First-principles data

At the DFT-r2SCAN level, O9 Sr4 Ta2 (P6$_3$/m, #176) (remark: has imaginary modes) shows a phonon ω$_{min}$ (imaginary modes negative) of -33 cm^-1 and a highest phonon frequency ω$_{max}$ of 815 cm^-1.
According to r2SCAN + spin-orbit coupling, Hg4TeSe2S (I-42m) (remark: The undoped crystal's own electrons and holes change the coefficient by 10 μV/K or more up to 10¹⁹ per cm³ at 300 K, up to 10²⁰ at 600 K and up to 10²⁰ at 900 K, and the second set's often at heavier doping and lower temperature too. Those values, of which some even have their sign reversed, hang on the gap, and on giving electrons and holes the same relaxation time. r2SCAN usually makes a gap too narrow. HSE06 gives these bands a gap of 0.03 eV) has a thermoelectric power of the undoped crystal at 300 K of -63 uV/K, a thermoelectric power of the undoped crystal at 600 K of -54 uV/K and a thermoelectric power of the undoped crystal at 900 K of -45 uV/K.
At the DFT-r2SCAN level, Mg3 Nb2 O8 (Cmce, #64) (at 300 kelvin) shows a phononic part of the thermal conductivity for heat flow along the crystallographic a axis of 9.8 W/mK, a phonon thermal conductivity along b of 7.1 W/mK and a lattice part of the thermal conductivity along c of 9.8 W/mK.
At the DFT-r2SCAN level, B4 Ca1 S7 (Pmn2$_1$, #31) (at 600 kelvin) shows a single-grain lattice thermal conductivity κ$_l$ (a axis, 100 nm grain) of 1.1 W/mK, a b-axis κ$_{ph}$ within one 100 nm crystallite of 1.6 W/mK and a grain-interior phonon thermal conductivity parallel to c at 100 nm grain size of 1.9 W/mK.